First-principles data

With G0W0+BSE, we obtain for SrO2 (Cmcm, orthorhombic) (+2.25% uniaxial strain along [001]) a binding energy E_bind of the lowest momentum-direct exciton of 2.500 eV and a real part of the complex refractive index at 589 nm with excitonic effects of 1.653.
Calculations on Cs2WO2S2 (C2/c, monoclinic) (-2.25% biaxial strain in the (001) plane) with r²SCAN yield a min. optical phonon freq. at Γ (imag. as negative) of 23.85 cm^-1, an average electronic part of the relative permittivity of 3.173 and a polarization-averaged long-wavelength refractive index of 1.781.
With r²SCAN, we obtain for MgCd4ZnTe6 (P3m1, trigonal) a volume per atom of 33.9 Å3/atom.
Calculations on Cs2SeCl4Br2 (I4/mmm, tetragonal) (+1.5% biaxial strain in the (001) plane) with r²SCAN yield a calculated smallest direct gap of 2.677 eV.
Calculations on LaPbO2Br (I4mm, tetragonal) (+2% biaxial strain in the (001) plane) with HSE yield a calculated smallest direct gap of 4.032 eV.
Calculations on TaZr3Ga2 (Fmm2, orthorhombic) with GGA-PBEsol yield a volume per atom of 18.8 Å3/atom.
With GGA-PBEsol, we obtain for Hf3NbRu2 (I-4m2, tetragonal) a S-wave velocity of the polycrystalline material of 2.426 km/s and a Debye temperature from elastic constants of 310.9 K.
With GGA-PBEsol, we obtain for Mn2OSe (I-42d, tetragonal) (remark: not the ground state) a total magnetic moment per atom of 2.42 μB/atom.
With rVV10, we obtain for Te4Sb3AsBr4 (Cm) a density ρ of 5.262 g/cc, an avg. NN distance rNN of 2.937 Å, a lattice constant a of 13.01 Å, a lattice constant b of 8.432 Å, a length of lattice vector c of 9.700 Å and a conventional unit cell angle β of 131.1 deg.
Calculations on Na2InYIBr5 (P1, triclinic) (on the lattice of Na2InSbIBr5) with GGA-PBEsol yield a static k value of 10.0.
With MACE-MPA-0 (machine-learned potential), we obtain for Cd2Be5Te7 (R3m) an elastic constant C44 of 18.86 GPa, a ν (Hill average) of 0.304, a longitudinal sound velocity vl (polycrystalline) of 4.066 km/s, a S-wave velocity of the polycrystalline material of 2.157 km/s and a Debye temperature from elastic constants of 241.2 K.
With r²SCAN, we obtain for CsInW2O8 (P-3m1, trigonal) (-2% biaxial strain in the (10-10) plane) a length of lattice vector c of 7.959 Å, a density ρ of 5.184 g/cc, an avg. NN distance rNN of 1.913 Å, a shortest In–neighbor distance in the first coordination shell of 2.121 Å, a maximum distance from In to its first-shell neighbors of 2.132 Å and a (10-10) out-of-plane strain of 1.271 %.
With rVV10, we obtain for HfTiSe4 (P2/m, monoclinic) (at 2 GPa) an average DOS within approximately ±0.2 eV of the Fermi level of 0.240 states/eV per atom.
Calculations on CdZnSeTe (I2_12_12_1, orthorhombic) (at 2 GPa) with DD-r2SCANH yield a calculated E_gap of 1.96 eV.
Calculations on Cd3HgZn2Te6 (P3m1, trigonal) (at 1.5 GPa) with HSE yield a calculated E_gap of 1.17 eV.
With HSE, we obtain for BaAuSi3 (I4mm, tetragonal) a ΔEf of -0.36 eV per atom.
With HSE, we obtain for CsAlTe2 (C2/c, monoclinic) a ΔEf of -0.99 eV per atom.
Calculations on FrRuF6 (R-3, rhombohedral) with HISS yield a min. optical phonon freq. at Γ (imag. as negative) of 16.77 cm^-1.
Calculations on ZrAgCu (P-6m2) with AM05+SOC yield a ΔEf of -0.10 eV per atom.
With GGA-PBEsol, we obtain for Pd5PtCu2 (I4/mmm, tetragonal) a bulk elastic modulus of 206 GPa.
With DFT-LDA, we obtain for Y4HfZrN6 (C2/m, monoclinic) (-3.6% biaxial strain in the (001) plane) a calculated E_gap of 0.00 eV.
Calculations on Al8NP7 (P-4m2, tetragonal) (at 1.5 GPa) with GGA-PBEsol yield a volume per atom of 18.5 Å3/atom.
Calculations on Au2HgGeS2Te2 (C2, monoclinic) with GGA-PBEsol yield a ΔEf of -0.08 eV per atom.
With GGA-PBEsol, we obtain for InAl3P2As2 (R3m, rhombohedral) (-1% biaxial strain in the (0001) plane) (remark: without LO-TO splitting) an ω_max(Γ) of 448 cm^-1.